CoIn2 (space group Cmc21), at 7.5 GPa by HLE17 => DOS within ~0.2 eV of E_F 0.564 states/eV per atom
WNi3 (space group P63/mmc) by v2-sregTM => DOS within ~0.2 eV of E_F 0.960 states/eV per atom
ZrTe (space group P-6m2), +3% uniaxial strain along [1-100] by DFT-r2SCAN (remark: doubtful: the average over energy may be far from the value at the Fermi level itself, and can even change the other way) => DOS within ~0.2 eV of E_F 0.143 states/eV per atom
brannerite UTi₂O₆ by DFT-PBEsol (remark: doubtful) => DOS within ~0.2 eV of E_F 0.856 states/eV per atom, spin polarization near the Fermi level 95.74 %
Au3Ag (space group I4/mmm) by DFT-HSE06 => DOS within ~0.2 eV of E_F 0.227 states/eV per atom, ⟨v_F⟩ 14.79 10⁵ m/s, Hill-averaged shear modulus G_H 28.12 GPa, Young's modulus E in the Hill approximation 78.69 GPa, second-order elastic constant C11 151.6 GPa, second-order elastic constant C12 121.1 GPa
Ti₄O₅ (space group I4/m), +2% uniaxial strain along [001] by DFT-HSE06 => DOS within ~0.2 eV of E_F 0.253 states/eV per atom, strain-induced change in total energy 5.318 meV per atom, applied uniaxial stress (σ > 0 for tension) 8.473 GPa
NbMoAl₆ (space group P4/mmm), -4.5% uniaxial strain along [001], other dimensions held by r2SCAN+SOC => DOS within ~0.2 eV of E_F 0.425 states/eV per atom, strain-induced change in total energy 28.71 meV per atom, applied uniaxial stress (σ > 0 for tension) -14.04 GPa
NbWCN (space group Pm), -0.5% biaxial strain in the (001) plane by rev-vdW-DF2 => DOS within ~0.2 eV of E_F 0.304 states/eV per atom
SnGe₂SeTe₂ (space group P-3m1), +3% biaxial strain in the (11-20) plane, other dimensions held by DFT-PBEsol => DOS within ~0.2 eV of E_F 0.030 states/eV per atom, strain-induced change in total energy 17.84 meV per atom, avg. in-plane stress (+ = tension) 3.513 GPa
Ti (space group Im-3m) by DFT-r2SCAN => DOS within ~0.2 eV of E_F 2.212 states/eV per atom, ⟨v_F⟩ 2.966 10⁵ m/s
Sc₅Sb₄S (space group I4/mmm) by DFT-HSE06 => DOS within ~0.2 eV of E_F 0.208 states/eV per atom
full-Heusler DyPd₂Pb by HISS => DOS within ~0.2 eV of E_F 1.827 states/eV per atom, spin polarization near the Fermi level -79.07 %, largest local magnetic moment (spin contribution) 5.005 Bohr magnetons
ScAg5 (space group C2/m), +1% biaxial strain in the (010) plane by DFT-PBEsol => DOS within ~0.2 eV of E_F 0.465 states/eV per atom, strain-induced change in total energy 0.676 meV per atom, avg. in-plane stress (+ = tension) 0.590 GPa
Ru₃Al₂Si (space group Cmmm), +3% biaxial strain in the (100) plane by DFT-r2SCAN => DOS within ~0.2 eV of E_F 0.579 states/eV per atom, strain-induced change in total energy 30.14 meV per atom, avg. in-plane stress (+ = tension) 11.95 GPa
In₃B₂As₂Sb₃ (space group R3m) by DFT (LDA) => DOS within ~0.2 eV of E_F 0.220 states/eV per atom
Cd₆LaSc (space group P4/mmm), +1.6% biaxial strain in the (001) plane, other dimensions held by DFT-r2SCAN => DOS within ~0.2 eV of E_F 0.393 states/eV per atom, strain-induced change in total energy 3.767 meV per atom, avg. in-plane stress (+ = tension) 1.947 GPa
AlGeSb (space group P-3m1) by DFT (LDA) => DOS within ~0.2 eV of E_F 0.079 states/eV per atom
ordered Ge₁.₅Si₀.₅C (space group Cm) by DFT-r2SCAN => DOS within ~0.2 eV of E_F 0.059 states/eV per atom
NbRhCo₄ (space group F-43m), spins up-up-down-down by DFT-PBEsol => DOS within ~0.2 eV of E_F 2.279 states/eV per atom, largest local magnetic moment (spin contribution) 0.000 Bohr magnetons
NiCuIn₂ (space group P-6m2) by BEEF-vdW => DOS within ~0.2 eV of E_F 0.538 states/eV per atom
MgTaCo2 (space group Fm-3m), on the lattice of MgTaRu2 by HSEsol (remark: doubtful: the cells may be in different spin or electronic states, so their differences needn't come from the stated change) => DOS within ~0.2 eV of E_F 0.565 states/eV per atom, spin polarization near the Fermi level 3.68 %
Mn₃AlB₄ (space group Pmmm), +1% biaxial strain in the (001) plane by DFT-PBEsol => DOS within ~0.2 eV of E_F 0.469 states/eV per atom, spin polarization near the Fermi level 23.44 %, largest local magnetic moment (spin contribution) 1.642 Bohr magnetons, magneto-crystalline anisotropy energy per atom (positive values indicate an easy axis) 0.017 meV per atom, magnetocrystalline anisotropy energy density (positive for an easy axis) 0.326 MJ/m³, orbital moment m_orb of the most strongly magnetic element -0.005 Bohr magnetons
mitrofanovite Pt₃Te₄ (space group R-3m) by DFT-r2SCAN => DOS within ~0.2 eV of E_F 0.313 states/eV per atom
LuNb₂Al₄ (space group I4/mmm), +3% biaxial strain in the (001) plane, other dimensions held by r2SCAN+SOC => DOS within ~0.2 eV of E_F 0.469 states/eV per atom, strain-induced change in total energy 29.29 meV per atom, avg. in-plane stress (+ = tension) 8.015 GPa